Computed values

r2SCAN run on Ba2PbS3 in P-3m1, P3m1 ordering, 33% unlike pairs finished: energy difference ΔE with respect to the P-3m1 arrangement having 33% dissimilar-atom pairs = 0.003 meV/atom
MACE-MPA-0 (machine-learned potential) run on In3AsSb2 in P-3m1, P3m1 ordering, 17% unlike pairs (remark: doubtful: a label or description may not fit the structure that was computed) finished: energy difference ΔE with respect to the P-3m1 arrangement having 33% dissimilar-atom pairs = 0.022 meV/atom
LDA run on Y3As2Bi in P-3m1, P3m1 ordering, 17% unlike pairs (remark: doubtful: it includes the strain energy of another functional's geometry) finished: energy difference ΔE with respect to the P-3m1 arrangement having 33% dissimilar-atom pairs = -0.758 meV/atom
PBEsol+D3 run on Ba3OS2 in P-3m1, P3m1 ordering, 17% unlike pairs (remark: doubtful: it includes the strain energy of another functional's geometry) finished: energy difference ΔE with respect to the P-3m1 arrangement having 33% dissimilar-atom pairs = -1.130 meV/atom
TPSS run on Pb3S2Te in P-3m1, P-3m1 order with 17% unlike pairs (remark: doubtful: it includes the strain energy of another functional's geometry) finished: energy difference ΔE with respect to the P-3m1 arrangement having 33% dissimilar-atom pairs = 0.979 meV/atom
PET-OMat-S (machine-learned potential) run on Sn3SeTe2 in P-3m1, P-3m1 ordering, 17% unlike pairs finished: energy difference ΔE with respect to the P-3m1 arrangement having 33% dissimilar-atom pairs = 0.708 meV/atom